{"formula": "a 2-atom Ti cluster on bare Si(100), with buckled dimers (p(2×2))", "case": "lowest form found, unreacted with the surface", "xc": "PBEsol", "remark": "the same calculation in r2SCAN+rVV10 missed its lab check; may include a change of the surface itself; an atom lies within the surface; rests on an intact structure that is metastable against reacting with the surface; the flat form isn't level", "binding energy per atom against isolated adatoms (positive if bound) [eV]": -0.48, "energy to detach one atom as an isolated adatom [eV]": -0.95, "energy per atom relative to the bulk metal [eV]": 0.32, "binding energy per atom against free atoms (positive if bound) [eV]": 5.50}
{"formula": "corundum (aluminum(III) oxide)", "case": "C atom occupying an O lattice site", "xc": "r2SCAN", "distance from the C atom to its nearest neighbour, O (charge +4) [Å]": 1.33, "displacement of the C atom from the lattice site (charge +4) [Å]": 1.37}
{"formula": "amorphous InGaZnO_x (In/Ga/Zn molar ratio 1/1/4)", "case": "O atom (bonded to 1 Ga and 3 Zn; 2.83 Å from the defect) at interstitial H (charge -1; as H on metal; nearest metals Zn at 1.7 Å, Zn at 1.8 Å, Zn at 2.4 Å, Zn at 2.6 Å and Zn at 2.6 Å)", "xc": "r2SCAN", "remark": "such values missed their lab check; a learned potential made the glass; usually not the lowest form at this charge", "quadrupole coupling C_Q of ¹⁷O [MHz]": 2.88, "field-gradient asymmetry η": 0.36}
{"formula": "H-transfer step from adsorbed SiHN(CH3)2 to the Mo(111) surface, SiHN(CH3)2* → SiN(CH3)2* + H*", "xc": "harmonic transition-state theory on RPBE//rev-vdW-DF2", "log10 of the forward rate constant in s⁻¹ (200 °C)": 11.6, "log10 of the forward rate constant in s⁻¹ (300 °C)": 11.9, "log10 of the forward rate constant in s⁻¹ (400 °C)": 12.1, "log10 of the backward rate constant in s⁻¹ (300 °C, per site at unit coverages)": 8.6}
{"formula": "gas-phase dissociative ionization e⁻ + InMe(OH2) → InMe⁺ + H2O + 2 e⁻", "xc": "PBE0-D3(BJ)//ωB97X-D3(BJ)", "remark": "not checked against measurements", "thermochemical threshold energy at 0 K [eV]": 7.51}
{"formula": "beta-trisilicon tetranitride", "sg": "P6_3/m, No. 176", "case": "vacancy on the N sublattice, charge +2, spin 1/2, on the N site with 3 Si at a mean 1.73 Å, about Cs symmetry, nucleus: N with 3 Si at 1.68 to 1.76 Å, 1.68 Å from the atom with the most spin, mean of 2 alike", "xc": "r²SCAN on HSE06 geometries", "remark": "this charge is never the stable one", "quadrupole coupling eQVzz/h of ¹⁴N [MHz]": -1.87, "net spin on the atom (in its Voronoi cell) [electrons]": 0.044}
{"formula": "bare a-InGaZnO4", "case": "O atom (bonded to C, and to Zn of the surface) of intact adsorbed dicobalt hexacarbonyl tert-butylacetylene, coverage 0.86 per nm²", "xc": "r²SCAN ΔSCF on r²SCAN+rVV10 geometries", "remark": "its lab check passed, but had no case like this; one small patch, and a learned potential made the glass", "core-level O 1s binding energy (from the vacuum level of the adsorbate-free surface, calibrated to one measured line) [eV]": 539.68, "core-level O 1s binding-energy shift (relative to the substrate's own line) [eV]": 3.65, "initial-state part of the O 1s shift (relative to the substrate's own line) [eV]": 3.06, "final-state (screening) part of the O 1s shift (relative to the substrate's own line) [eV]": 0.59}
{"formula": "bare bixbyite In2O3(111)", "case": "reaction In* + AlCl3(g) → [1 Al in In's place]* + InCl3(g) at a top In atom (originally bonded to 5 O), 1.78 nm² cell", "xc": "rev-vdW-DF2//r²SCAN+rVV10", "remark": "not checked against measurements", "reaction energy of the conversion [eV]": -0.99}
{"formula": "the gas-phase dissociative electron attachment e⁻ + WO2H2 → W(O)H2 + O⁻", "xc": "B2GP-PLYP-D3(BJ)//ωB97X-D3(BJ)", "remark": "not checked against measurements", "thermochemical threshold energy at 0 K [eV]": 6.33}
{"formula": "clean (110) facet of W", "case": "Mo(CO)6 adsorbed on a full inhibitor layer of methanesulfonic acid (bound by MeSO3H → CH3SO3* + ½ H2; 6.1 per nm²), less one molecule per cell,, 1.48 nm² cell", "xc": "transition-state theory on r²SCAN+rVV10", "remark": "not checked against measurements; the reference layer relaxed to a lower form; with estimated vibrations", "log10 of the rate constant of molecular desorption in s⁻¹ (150 °C)": 12.9}
{"formula": "α-quartz silicon(IV) oxide", "sg": "P3_221, No. 154", "case": "Ge-H pair (Ge_Si–H_i), charge +1, C1 symmetry, atom: the defect's H, with 1 O as neighbours", "xc": "r2SCAN", "on-site force constant (stiffest axis, with all other atoms held) [eV/Å²]": 36.4, "on-site force constant (middle axis, with all other atoms held) [eV/Å²]": 5.56, "on-site force constant (softest axis, with all other atoms held) [eV/Å²]": 1.59, "harmonic zero-point energy with H less that with D [meV]": 88}
{"formula": "W at the Σ3 (111)[1-10] symmetric tilt grain boundary in fcc Cu", "case": "one solute atom per 0.66 nm²", "xc": "r2SCAN", "remark": "not checked against measurements", "free-surface segregation energy from a substitutional site in bulk Cu (negative if bound) (solute at its most stable site on either fracture surface) [eV]": 0.02}
{"formula": "CH3C(CH)NC on the mixed nickel/silicon-terminated NiSi (111) surface", "xc": "RPBE//rev-vdW-DF2", "remark": "the same calculation in rev-vdW-DF2 missed its lab check; the surface itself rearranges", "formation energy (against CH4(g), NH3(g) and H2(g)) [eV]": 6.39}
{"formula": "gaseous Ta(NtBu)H3", "xc": "PBE0-D3(BJ)", "dipole moment [D]": 0.28, "HOMO energy [eV]": -7.74, "theoretical HOMO-LUMO gap [eV]": 5.94, "zero-point energy [kJ/mol]": 383.9, "standard entropy at 298 K [J/(mol K)]": 390, "harmonic wavenumber of the strongest infrared band [cm-1]": 1825}
{"formula": "monoclinic HfO2", "sg": "P21/c", "case": "N on O's site, in its lowest form at each charge", "xc": "HSE06", "remark": "an unsure charge correction; not checked against measurements", "relaxation volume (charge +4, Fermi level at the valence band top) [Å³]": 8.8, "relaxation volume (charge +4, Fermi level at the conduction band bottom) [Å³]": 9.0}
{"formula": "gas-phase dissociative electron attachment e⁻ + Mo(NtBu)(NMe2)2 → Mo(NtBu)(NMe2)⁻ + NMe2", "xc": "r²SCAN-D4//ωB97X-D3(BJ)", "remark": "not checked against measurements; a ground state's spin is unsure", "thermochemical threshold energy at 0 K [eV]": 2.35}
{"formula": "HfZrO4", "sg": "P-1", "case": "S on O's site, an ordered alloy, on the 2i site with 1 Hf + 2 Zr + 1 O neighbours at a mean 2.20 Å", "xc": "r2SCAN", "remark": "this charge state isn't settled", "Bader charge of the S atom (defect charge -2) [e]": -1.29}
{"formula": "C2H6/β-Ga2O3(010) (clean surface)", "case": "coverage 0.73 per nm², intact", "xc": "RPBE-D3//r²SCAN+rVV10", "remark": "the surface is metastable, as it has a lower form", "adsorption energy (negative if bound) [eV]": -0.34}
{"formula": "the aqueous equilibrium [TiO(H2O)5]²⁺ + H4SiO4 ⇌ [Ti(H3SiO4)(OH)(H2O)4]²⁺ + H2O", "case": "ligand, in any protonation state: silicate", "xc": "LC-ωPBE-D3(BJ)/SMD//B3LYP-D4 with no outer waters", "remark": "not checked against measurements, and ωB97M-V/SMD's mean absolute error on binding constants is 8.1 log units", "log10 of the equilibrium constant at 25 °C": -1.0}
{"formula": "Ni–Ga pair (neutral atoms, isolated)", "case": "lowest electronic state found", "xc": "scalar-relativistic r²SCAN", "highest occupied orbital energy (0.6 Å apart) [eV]": -3.23, "highest occupied orbital energy (0.7 Å apart) [eV]": -6.81, "highest occupied orbital energy (0.8 Å apart) [eV]": -5.75, "highest occupied orbital energy (0.9 Å apart) [eV]": -5.67, "highest occupied orbital energy (1 Å apart) [eV]": -4.95, "highest occupied orbital energy (1.1 Å apart) [eV]": -3.87}
{"formula": "shorted FeCAP made of (001)-oriented Pca21 Hf0.5Zr0.5O2 and W(110) electrodes", "case": "8 cation planes thick, ordered alloy, bcc W strained to fit the film, abrupt single-domain model, polarization counted from cubic fluorite, with W in place of all the outermost cations and 1 O added for each outermost cation at its top interface, polarized away from the top interface", "xc": "TASK on r²SCAN+rVV10 geometries", "remark": "the same calculation in HSE06 missed its lab check; the film became distorted at an interface", "electron barrier (interface that the polarization points away from) [eV]": 2.76, "electron barrier (interface that the polarization points toward) [eV]": 2.40, "hole barrier (interface that the polarization points away from) [eV]": 2.62, "hole barrier (interface that the polarization points toward) [eV]": 2.98}
{"formula": "Cu2O(100) with 5.6 bridging OH per 100 Å² (model for the native oxide on copper)", "case": "reaction O-H* + Ru(EtCp)(dmpd) → O-Ru(EtCp)* + Hdmpd (Ru(EtCp)(dmpd) = (2,4-dimethylpentadienyl)(ethylcyclopentadienyl)ruthenium), 1.43 nm² cell, gas at 10 Pa", "xc": "transition-state theory on HSE06-D3(BJ)//r²SCAN+rVV10", "remark": "r2SCAN+rVV10 missed its lab check on sticking probabilities; crowded by its periodic images; the saddle may be that of another motion", "Arrhenius activation energy of the reaction from the adsorbed state (250 °C) [eV]": 1.41, "log10 of the rate constant of the reaction from the adsorbed state in s⁻¹ (250 °C)": -1.4}
{"formula": "amorphous WO3 with an OH density of 4.1 nm⁻², as a model of native W oxide", "case": "reaction O-H* + Ru(dmbd)(CO)3 → O-Ru(CO)3(dmbd·H)* (Ru(dmbd)(CO)3 = tricarbonyl(2,3-dimethylbutadiene)ruthenium), 1.46 nm² cell", "xc": "optB88-vdW//r²SCAN+rVV10", "remark": "not checked against measurements; one patch of a glass that a learned potential made", "reaction energy (from the separated reactants to the adsorbed products) [eV]": -1.02}
{"formula": "TiN(100) (clean surface)", "case": "reaction MoO2Cl2 → MoO2Cl2* (between the inhibitors) at a full inhibitor layer of acetylacetone (enol) (bound by Hacac → C5H7O2* + ½ H2; 3.4 per nm²), less one molecule per cell,, 1.78 nm² cell", "xc": "rev-vdW-DF2//r²SCAN+rVV10", "remark": "not checked against measurements", "reaction energy (from the separated reactants to the adsorbed products) [eV]": -3.57}